HfFe4Zn2Ge (P4/mmm) was studied in MACE-MPA-0 (machine-learned potential) (remark: without LO-TO splitting), where its highest zone-center phonon equals 254 cm-1.
Mo₂Se₈SnW (P3m1) was studied in rVV10 (remark: without LO-TO splitting), where its highest zone-center phonon equals 321 cm-1.
Within PET-OMat-S (machine-learned potential), As₃Ga₄InN₂ (R3m) (remark: without LO-TO splitting) is found to have a highest zone-center phonon of 565 cm-1.
Ag₂Cu₄In₂Ni (C2/m) was studied in DFT (PBEsol) (remark: without LO-TO splitting), where its highest zone-center phonon equals 210 cm-1.
CaI₆RbSb (P312) was studied in PET-MAD-S 1.6 (machine-learned potential) (remark: without LO-TO splitting), where its highest zone-center phonon equals 185 cm-1.
Within PET-OMat-S (machine-learned potential), FeHfLiO₆Zr (R3) (remark: without LO-TO splitting) is found to have a highest zone-center phonon of 677 cm-1.
Within MACE-MPA-0 (machine-learned potential), Pb₇S₅SeTe (R3m) (remark: without LO-TO splitting) is found to have a highest zone-center phonon of 260 cm-1.
Within PET-OMAD-S (machine-learned potential), Bi₅S₄Si (I4/m) (remark: without LO-TO splitting) is found to have a highest zone-center phonon of 234 cm-1.
Within MACE-MPA-0 (machine-learned potential), Ir₄MoTi₃ (R-3m) (remark: without LO-TO splitting) is found to have a highest zone-center phonon of 287 cm-1.
Au₃YZr₂ (P4/mmm) was studied in PET-OMAD-S (machine-learned potential) (remark: without LO-TO splitting), where its highest zone-center phonon equals 161 cm-1.
GaNi₂O₆Sb (R3) was studied in MACE-MPA-0 (machine-learned potential) (remark: without LO-TO splitting), where its highest zone-center phonon equals 678 cm-1.
Pt₂Zr (Immm) was studied in HSE06 hybrid DFT (remark: without LO-TO splitting), where its highest zone-center phonon equals 165 cm-1.
Within PET-OMat-S (machine-learned potential), Fe₅Ta₄Ti (P4/mmm) (remark: without LO-TO splitting) is found to have a highest zone-center phonon of 285 cm-1.
Ga₂SSe₂ (Immm) was studied in PET-OMat-S (machine-learned potential) (remark: without LO-TO splitting), where its highest zone-center phonon equals 221 cm-1.
Within DFT-LDA, Co₄GePt₄ (I4/mmm) (remark: without LO-TO splitting) is found to have a highest zone-center phonon of 255 cm-1.
Mg₂N₄SiSn (I-4) (-3% biaxial strain in the (001) plane) was studied in r2SCAN meta-GGA (remark: without LO-TO splitting), where its highest zone-center phonon equals 804 cm-1.
Ca₂IrO₆Zn (R3) was studied in MACE-MPA-0 (machine-learned potential) (remark: without LO-TO splitting), where its highest zone-center phonon equals 651 cm-1.
In2GaAlSb4 (Amm2) (+1% biaxial strain in the (001) plane, other dimensions held) was studied in MACE-MPA-0 (machine-learned potential) (remark: without LO-TO splitting), where its highest zone-center phonon equals 272 cm-1.
Within DFT (PBEsol), Ag₂Cu₂Ni₃ (C2/m) (remark: without LO-TO splitting) is found to have a highest zone-center phonon of 249 cm-1.
ScAu6Zn (P4/mmm) was studied in HSE06 hybrid DFT (remark: without LO-TO splitting), where its highest zone-center phonon equals 200 cm-1.
Within rev-vdW-DF2, CdI2-type Se₂Sn (remark: without LO-TO splitting) is found to have a highest zone-center phonon of 234 cm-1.
Within rVV10, C₂H₆Cd (P2₁/c) (at 6 GPa) (remark: without LO-TO splitting) is found to have a highest zone-center phonon of 3135 cm-1.
Al₄CuSb₄Te (Cm) was studied in PET-OMAD-S (machine-learned potential) (remark: without LO-TO splitting), where its highest zone-center phonon equals 323 cm-1.
Within DFT (PBEsol), Ru2Co3PtAl6 (P4/mmm) (remark: without LO-TO splitting) is found to have a highest zone-center phonon of 395 cm-1.